Simulation summary

Calculations on C on N's site next to a vacancy of N in β-Si3N4 [P63/m] (on the N site with 3 Si neighbours at a mean 1.74 Å and the N site with 3 Si neighbours at a mean 1.74 Å, net spin 1 μB at charge -1 and 0 μB at charge -2, in a metastable form at charge -1) with HSE06 (remark: the pair isn't bound at some charges; such values missed their lab check) yield a relaxation energy (charge -1, from the geometry of charge -2) of 0.92 eV, a Huang Rhys factor (charge -1, from the geometry of charge -2) of 18, an effective phonon energy (charge -1, along the -1/-2 configuration coordinate) of 44 meV, a relaxation energy (charge -2, from the geometry of charge -1) of 0.96 eV, a Huang Rhys factor (charge -2, from the geometry of charge -1) of 17 and an effective phonon energy (charge -2, along the -1/-2 configuration coordinate) of 51 meV.

With LAK on r2SCAN geometries, we obtain for an O atom (bonded to 2 In and 1 Ga at 1.88 to 2.11 Å) in non-crystalline In-Ga oxide of metal composition In:Ga = 1:2 (defect-free, melt-quenched sample 7) (remark: such values missed their lab check; a learned potential made the glass) a quadrupole coupling C_Q of ¹⁷O of 3.69 MHz.

With r²SCAN, we obtain for an O atom (bonded to 2 Ga and 1 Zn; to 3 Ga without the defect; 2.34 Å from the defect) at an O vacancy (charge +2; the missing O was bonded to 2 In, 1 Ga and 1 Zn; nearest metals In at 2.0 Å, Zn at 2.0 Å, In at 2.4 Å, Ga at 2.6 Å and Ga at 3.6 Å) in amorphous mixed oxide of indium, gallium and zinc in the atomic proportions 2:3:1 (remark: such values missed their lab check; a learned potential made the glass) a quadrupole coupling C_Q of ¹⁷O of 3.92 MHz and a field-gradient asymmetry η of 0.36.

Calculations on a fluorine interstitial (F_i) in monoclinic HfO2 [P2_1/c] (charge state -1) with PBEsol yield an on-site force constant of F (softest direction) of 4.1 eV/Å², an on-site force constant of F (intermediate direction) of 11.0 eV/Å² and an on-site force constant of F (stiffest direction) of 16.0 eV/Å².

Calculations on near-interface V_O, SiO2 on Si-strained Si0.75Ge0.25(001) (5.7 Å into the amorphous SiO2 from interface 1, total charge 0, reaction: Si-Si + NH3 → Si-NH2 + H-Si) with HSE06 (remark: one path at one site in one model; an end point may not be fully relaxed; may include a change elsewhere in the stack; not checked against measurements) yield a reverse barrier of 2.21 eV.

Calculations on the gas-phase ion-pair formation e⁻ + CoCp(NCMe) → CoCp⁻ + MeCN⁺ + e⁻ (NCMe: acetonitrile) with PBE0-D3(BJ)//ωB97X-D3(BJ) (remark: not checked against measurements; a ground state's spin is unsure; a structure keeps a stray imaginary mode) yield a thermochemical threshold energy at 0 K of 12.55 eV.

With r2SCAN+rVV10, we obtain for the etch step HBr(g) → Br (on 2 W) + H (on 1 W) (HBr splitting its H-Br bond, starting over W and N) on bare tetragonal W2N(001), of the β-Mo2N type (1.46 nm² cell) (remark: not checked against measurements; no saddle was found; the surface is metastable, as it has a lower form) an activation barrier (from the start of the path) of 0.00 eV.

With LAK on r2SCAN geometries, we obtain for a Zn atom (bonded to 3 O; to 4 O without the defect; 2.78 Å from the defect) at an O vacancy (charge 0; the missing O was bonded to 1 In and 3 Zn; nearest metals Zn at 1.8 Å, Zn at 1.9 Å, In at 2.2 Å, Zn at 2.8 Å and Zn at 3.4 Å) in non-crystalline In-Zn oxide of metal composition In:Zn = 1:3 (remark: such values missed their lab check; a learned potential made the glass) a quadrupole coupling C_Q of ⁶⁷Zn of 54.6 MHz.

Calculations on bond scission in Co(CO)4* to give Co(CO)3* and CO* on the CoSi(100) slab terminated by Co and Si and precovered with silicon at 13.7 atoms/nm² (simulation cell of 1.17 nm² in the surface plane) with r2SCAN+rVV10//rev-vdW-DF2 (remark: the same calculation in rev-vdW-DF2 missed its lab check on clean surfaces' barriers; the saddle has no imaginary mode on a rigid slab; the surface itself rearranges; the slab's lower magnetic state isn't used; the clean surface's value is doubtful) yield an energy of the transition state less that on the clean surface, both relative to the gas of 0.91 eV.

Calculations on O vacancy with added S near the amorphous Al2O3/amorphous InGaZnO4 interface (z = 0.7 Å into amorphous InGaZnO4, with z = 0 at interface 2) with HSE06 (remark: one site in one model; one charge is only metastable; the passivant doesn't stay bonded at the defect; includes a wider rearrangement of the stack; an unsure charge correction; its depth differs with its charge; this method missed its lab check) yield a transition level above valence band of amorphous InGaZnO4 (+4/+3) of 4.19 eV.

With r2SCAN+rVV10, we obtain for the band of the bend of SiH bonded to Ge and two Si (2 modes per cell) at the reacting site after the step SiH2* → SiH* + H* (bridging neighbouring atoms of two dimers in one row (Ge and Ge)) on otherwise uncovered (001) face of silicon in its 2×1 reconstruction (lateral cell size 2.4 nm²) (remark: not checked against measurements; the product may have lower forms) an infrared intensity (per cell, field normal to the surface) of 0.0 km/mol.

Calculations on a scandium–lithium defect pair (Sc_Ga–Li_i) in hexagonal GaN (charge state +1) with r²SCAN (remark: such values missed their lab check, which had only other elements) yield an initial-state Ga 2p binding-energy shift from the perfect crystal (mean over 2 atoms 2.0 Å from the defect's centre, the lower in value of 2 sorts there) of 0.60 eV, an initial-state Ga 2p binding-energy shift from the perfect crystal (one atom 2.0 Å from the defect's centre, the higher in value of 2 sorts there) of 0.67 eV, an initial-state Ga 2p binding-energy shift from the perfect crystal (one atom 3.8 Å from the defect's centre, the lower in value of 2 sorts there) of 0.62 eV and an initial-state Ga 2p binding-energy shift from the perfect crystal (mean over 2 atoms 3.8 Å from the defect's centre, the higher in value of 2 sorts there) of 0.69 eV.

Calculations on an O atom (bonded to 1 In and 2 Ga; 2.94 Å from the defect) at interstitial H (charge +1; as a hydroxyl; nearest metals Ga at 2.3 Å, Ga at 2.5 Å, In at 2.8 Å, Ga at 2.8 Å and In at 3.3 Å) in non-crystalline In-Ga oxide of metal composition In:Ga = 1:5 with r²SCAN (remark: such values missed their lab check; a learned potential made the glass; includes a lasting rearrangement of the glass) yield a quadrupole coupling C_Q of ¹⁷O of 5.41 MHz and a field-gradient asymmetry η of 0.46.

With LAK on r2SCAN geometries, we obtain for an In atom (bonded to 5 O; 3.66 Å from the defect) at interstitial H (charge -1; as a hydroxyl; nearest metals Ga at 2.3 Å, In at 2.6 Å, In at 2.7 Å, Ga at 2.7 Å and Ga at 2.7 Å) in amorphous In-Ga oxide (In:Ga = 1:1) (remark: such values missed their lab check, which had only other elements; a learned potential made the glass; metals trap two of the electrons, and in HSE06 such forms are almost never as stable as charge +1; includes a lasting rearrangement of the glass; the sign means little, as η is near 1) a quadrupole coupling C_Q of ¹¹⁵In of -217 MHz.

With r2SCAN-D4/SMD//B3LYP-D4, we obtain for the aqueous cleavage of the Ge-O bond of GeF3-OSiH3 (a cluster model of SiGe's oxide) by HF (3 further explicit waters, etchant at 1 mol/L, associative path) (remark: this method missed its lab check) a Gibbs energy of the first intermediate relative to the separated reactants (adduct, 25 °C) of -35.8 kJ/mol and a Gibbs energy of the second transition state relative to the separated reactants (Ge-O forms and H transfer, 25 °C) of -26.4 kJ/mol.

With PBEsol, we obtain for Cu diffusion along the Σ5(310)[001] STGB in fcc Ir (remark: the same calculation in r2SCAN missed its lab check) an energy of the substitutional Cu above the most stable state of Cu there of 0.00 eV, an energy of the pair of substitutional Cu and a vacancy on Ir sites above the most stable state of Cu there of 1.55 eV and an energy of the Cu interstitial or interstitialcy above the most stable state of Cu there of 0.48 eV.

With r²SCAN, we obtain for the zirconium nitride ZrN [Fm-3m] ([221] tensile deformation with full transverse and shear relaxation) a strain energy (at 30% tensile strain) of 729.8 meV/atom, a strain energy (at 32.5% tensile strain) of 813.4 meV/atom, a strain energy (at 35% tensile strain) of 896.2 meV/atom and a strain energy (at 37.5% tensile strain) of 977.9 meV/atom.

With r²SCAN, we obtain for H_O (one H on an O site) in amorphous In-Hf-Zn oxide with In:Hf:Zn = 3:1:2 (defect charge state +1, H forming bonds of 1.85 Å with Zn and of 1.87 and 2.17 Å with In, minimum H–O separation 2.39 Å) (remark: a learned potential made the glass; this method's wavenumbers just missed their lab check) a highest harmonic wavenumber of H of 1458 cm-1 and a Bader charge of H of -0.47 e.

With r²SCAN, we obtain for a Zn atom (bonded to 4 O; 2.76 Å from the defect) at an O vacancy with one H 3.5 Å away (charge -1; as H on metal; the missing O was bonded to 1 In and 3 Zn; the metals nearest to the vacant site are In at 1.6 Å, Zn at 1.9 Å, Zn at 2.6 Å, Zn at 2.6 Å and Zn at 3.0 Å) in amorphous In-Zn oxide (In:Zn = 1:5) (remark: not checked against measurements; a learned potential made the glass; metals trap two of the electrons, and in HSE06 such forms are almost never as stable as charge +1; includes a lasting rearrangement of the glass; without the cell's charged background, about 0.2 eV higher per unit of positive charge; with the core hole its sign may differ) an initial-state Zn 1s binding-energy shift (relative to its element's mean in the defect-free film) of 0.05 eV and an initial-state Zn 1s binding-energy shift (relative to the same atom without the defect) of -0.07 eV.

Calculations on Ca on Zr's site next to a vacancy of O in monoclinic ZrO2 [P21/c] (charge +1, spin 1/2, on the O site with 3 Zr at a mean 2.09 Å, about C1 symmetry, nucleus: Ca with 6 O at 2.21 to 2.33 Å, part of the defect, 2.27 Å from the atom with the most spin) with HSE06 (remark: this charge is never the stable one; the isotropic part lacks core polarization) yield an isotropic ⁴³Ca hyperfine coupling a of 2.04 MHz and an axial ⁴³Ca hyperfine coupling b (A∥ = a + 2b) of -0.67 MHz.

Calculations on the ligand transfer F* + SiFCl3 → Cl* + SiF2Cl2, which hands Cl to a top Li atom (originally bonded to 5 F) on LiF(100) (1.18 nm² cell) with HSE06-D3(BJ)//r2SCAN+rVV10 (remark: not checked against measurements) yield an adsorption energy before reaction (negative if bound) of -0.61 eV, a reaction energy (from the separated reactants to the separated products) of -0.36 eV, a reaction energy (from the separated reactants to the adsorbed products, before desorption) of -0.79 eV and a desorption energy of the gaseous product of 0.43 eV.

With CCSD(T)//ωB97X-D3(BJ), we obtain for gaseous BMe3(thf) (name: trimethyl(tetrahydrofuran)boron) (remark: not checked against measurements) a vertical ionization energy of 9.58 eV and an adiabatic ionization energy of 8.04 eV.

Calculations on the reaction La(N2H4)* + N2H4(g) → La(N2H4)2* at a top La atom (originally bonded to 8 Cl) on LaCl3(10-10) (lateral cell area of 1.96 nm²) with rev-vdW-DF2//r2SCAN+rVV10 (remark: not checked against measurements; a state may be metastable) yield a reaction energy of the ligand's uptake of -0.73 eV.

Calculations on CO adsorbed on F-precovered Mo(110) with 10.7 F atoms per nm² (simulation cell of 1.12 nm² in the surface plane) with rev-vdW-DF2 (remark: this method missed its lab check on clean surfaces; the layer rearranges into a higher form than its reference, and a lower one may exist; the layer has a lower arrangement that the search missed) yield an adsorption energy (negative if bound) of -1.54 eV and a change in adsorption energy from the clean surface (positive if weaker) of 0.43 eV.